Compound & Symmetry & Case & Functional & Result \\
\hline
B2 RuAl & Pm-3m & (110) surface, 10.5 Å film & DFT (PBEsol) & average nearest-neighbor distance ⟨d$_{NN}$⟩ 2.568 Å; film thickness (nucleus to nucleus) 8.410 Å; minimum atomic pair distance r$_{min}$ 2.560 Å \\
SnPbSSe(11$\bar{2}$0) slab & P3m1, #156 & 4.1 Å film & DFT (PBEsol) & computed band-gap energy 1.4 eV \\